rev-vdW-DF2 run on trigonal CuGeSb₂S₅ in P3m1 finished: N(E) within ~0.2 eV of EF = 0.467 states/eV per atom
GGA-PBEsol run on PtNi3Si4 in Pm, -1% biaxial strain in the (001) plane finished: N(E) within ~0.2 eV of EF = 0.279 states/eV per atom, strain energy Es = 2.662 meV per atom, average of the two in-plane principal stresses (tension taken as positive) = -3.252 GPa
rev-vdW-DF2 run on trigonal WNbSe₂Te₂ in P3m1 finished: N(E) within ~0.2 eV of EF = 0.570 states/eV per atom
LAK run on face-centered cubic Ir, +0.75% biaxial strain parallel to (111) finished: N(E) within ~0.2 eV of EF = 0.915 states/eV per atom, mean magnitude of the group velocity on the Fermi surface = 7.903 10⁵ m/s, strain energy Es = 3.496 meV per atom, average of the two in-plane principal stresses (tension taken as positive) = 5.145 GPa
GGA-PBEsol run on Nb2TaPdSi4 in Pm finished: N(E) within ~0.2 eV of EF = 0.421 states/eV per atom
PW91 run on orthorhombic In₄Au in Ccce finished: N(E) within ~0.2 eV of EF = 0.389 states/eV per atom
SCAN run on orthorhombic CoFeB₂ in Pmc2₁, -3.6% biaxial strain parallel to (001) finished: N(E) within ~0.2 eV of EF = 0.333 states/eV per atom, spin polarization near the Fermi level = -45.28 %, maximum local spin moment = 1.496 Bohr magnetons
SCC-DFTB (tight binding) run on 4H-Ag, +4.5% shear, axes [0001] and [112̄0] (remark: doubtful: the differences between the cells may be largely numerical noise or rounding) finished: N(E) within ~0.2 eV of EF = 0.342 states/eV per atom
DFT-LDA run on monoclinic PtPdSi₂ in P2₁/m finished: N(E) within ~0.2 eV of EF = 0.251 states/eV per atom
DFT-LDA run on orthorhombic Al₅Ni₃CoRu in Amm2, under uniaxial strain of +1.5% in the [010] direction finished: N(E) within ~0.2 eV of EF = 0.566 states/eV per atom, spin polarization near the Fermi level = -1.25 %, maximum local spin moment = 0.131 Bohr magnetons
DFT-LDA run on Zr2VW3 in Cmmm finished: N(E) within ~0.2 eV of EF = 1.036 states/eV per atom
GGA-PBE run on tetragonal Hf₂N in P4₂/mnm finished: N(E) within ~0.2 eV of EF = 0.425 states/eV per atom
GGA-PBEsol run on trigonal Sb₂GaP₂As in P3m1, constrained to the In₂GaP₂As lattice finished: N(E) within ~0.2 eV of EF = 0.429 states/eV per atom
optB86b-vdW run on tetragonal SnNiAg₂ in P4/nmm, -4.5% biaxial strain parallel to (001) finished: N(E) within ~0.2 eV of EF = 0.519 states/eV per atom
GGA-PBE run on hexagonal ReWS₄ in P6̄m2 finished: N(E) within ~0.2 eV of EF = 0.492 states/eV per atom, spin polarization near the Fermi level = 25.38 %, maximum local spin moment = 0.496 Bohr magnetons
r²SCAN run on B2 NiAl in Pm-3m finished: N(E) within ~0.2 eV of EF = 0.400 states/eV per atom, mean magnitude of the group velocity on the Fermi surface = 7.556 10⁵ m/s, melting point = 2089 K; vs experimental value: melting point = 1682 °C (B2, DTA)
r²SCAN run on WIrO6 in P4/mmm, +2.4% uniaxial strain along [001] finished: N(E) within ~0.2 eV of EF = 0.408 states/eV per atom, strain energy Es = 12.89 meV per atom, σ_uniaxial (tensile > 0) = 12.44 GPa
DFT-LDA run on α-Fe, under uniaxial strain of +1.2% in the [001] direction finished: N(E) within ~0.2 eV of EF = 0.978 states/eV per atom, mean magnitude of the group velocity on the Fermi surface = 4.078 10⁵ m/s, spin polarization near the Fermi level = 44.08 %, maximum local spin moment = 2.122 Bohr magnetons; vs experimental value: unstrained Fe (Im-3m): ordered moment = 2.18 μB (for Fe, net of 3d and 4s parts, neutron diffraction)
GGA-PBEsol run on Ca2RhVO6 in P4/mmm finished: N(E) within ~0.2 eV of EF = 0.447 states/eV per atom
GGA-PBE run on HfWN2 in P-6m2 finished: N(E) within ~0.2 eV of EF = 0.178 states/eV per atom, mean magnitude of the group velocity on the Fermi surface = 2.841 10⁵ m/s
GGA-PBEsol run on CoNi3Si4 in R3, -1.5% biaxial strain in the (0001) plane, other dimensions held finished: N(E) within ~0.2 eV of EF = 0.251 states/eV per atom, strain energy Es = 7.927 meV per atom, average of the two in-plane principal stresses (tension taken as positive) = -7.921 GPa
RPBE run on rhombohedral LiAu₄ in R3̄m finished: N(E) within ~0.2 eV of EF = 0.283 states/eV per atom
LDA+SOC run on δ-WN in P-6m2 finished: N(E) within ~0.2 eV of EF = 0.544 states/eV per atom, mean magnitude of the group velocity on the Fermi surface = 6.464 10⁵ m/s
GGA-PBE run on PdNi3GeSi3 in Pm, +2% uniaxial strain along [010] finished: N(E) within ~0.2 eV of EF = 0.326 states/eV per atom, strain energy Es = 0.461 meV per atom, σ_uniaxial (tensile > 0) = 0.829 GPa
r²SCAN run on trigonal GeTa₂C₂Sn in P3m1, -0.5% biaxial strain parallel to (0001) finished: N(E) within ~0.2 eV of EF = 0.461 states/eV per atom
GGA-PBE run on tetragonal PdPtFeMn in P4mm (remark: not the ground state) finished: N(E) within ~0.2 eV of EF = 1.134 states/eV per atom, mean magnitude of the group velocity on the Fermi surface = 2.435 10⁵ m/s, spin polarization near the Fermi level = -74.87 %, maximum local spin moment = 3.839 Bohr magnetons
GGA-PBE run on tetragonal ZrCoLa₂O₆ in P4/mmm finished: N(E) within ~0.2 eV of EF = 0.110 states/eV per atom, spin polarization near the Fermi level = 36.40 %, maximum local spin moment = 0.936 Bohr magnetons
r²SCAN run on orthorhombic ordered Hf₀.₂₅Ti₀.₇₅ in Imm2 finished: N(E) within ~0.2 eV of EF = 0.883 states/eV per atom, mean magnitude of the group velocity on the Fermi surface = 3.101 10⁵ m/s
GGA-PBEsol run on trigonal Cu₂NiCo₂ in P3m1 (remark: doubtful) finished: N(E) within ~0.2 eV of EF = 0.842 states/eV per atom, spin polarization near the Fermi level = -60.37 %
GGA-PBEsol run on hexagonal ZrC in P6₃/mmc, initially P63/mmc finished: N(E) within ~0.2 eV of EF = 0.157 states/eV per atom, mean magnitude of the group velocity on the Fermi surface = 6.490 10⁵ m/s, E − E_rocksalt = 159.8 meV per atom
GGA-PBE run on millerite (NiS) finished: N(E) within ~0.2 eV of EF = 0.460 states/eV per atom
DFT-LDA run on Mo4As3P in C2, +1% biaxial strain in the (100) plane finished: N(E) within ~0.2 eV of EF = 0.677 states/eV per atom, strain energy Es = 4.026 meV per atom, average of the two in-plane principal stresses (tension taken as positive) = 4.301 GPa